initial complex formed between Hf(CH₃O)(NH₂)₃ and NH₃ in the gas phase before protolytic cleavage to Hf(NH₂)₄ and CH₃OH, spin singlet | ωB97X-D3(BJ) | Hf–O distance (bond broken in the reaction) 1.95 angstrom | bond order (Mayer) of the Hf–O bond broken on going from reactants to products 0.99 | H–N distance (bond broken in the reaction) 1.01 angstrom | bond order (Mayer) of the H–N bond broken on going from reactants to products 0.98 | r_Hf–N (bond formed during the reaction) 2.47 angstrom | Hf-N Mayer bond order (bond formed by the reaction) 0.26